formula & space group & system & method & remark & result \\
\hline
α-Al$_{2}$O$_{3}$ & R$\bar{3}$c, no. 167 & substitutional lanthanum on the aluminum site (La$_{\mathrm{Al}}$), charge +2, spin 1, about C1 symmetry, nucleus: Al with 6 O at 1.84 to 1.98 Å, 1.88 Å from the atom with the most spin & DD-PBE0 on HSE06 geometries & the sign means little, as η is near 1 & ²⁷Al quadrupolar coupling constant 1.36 MHz \\
AlN & - & substitutional carbon on the aluminum site (C$_{\mathrm{Al}}$), charge +2, spin 1/2, about Cs symmetry, nucleus: Al with 4 N at 1.85 to 2.04 Å, 5.15 Å from the atom with the most spin, mean of 2 alike & r²SCAN on HSE06 geometries & - & ²⁷Al quadrupolar coupling constant 12.0 MHz; site spin magnetisation (Voronoi-cell integration) 0.000 electrons \\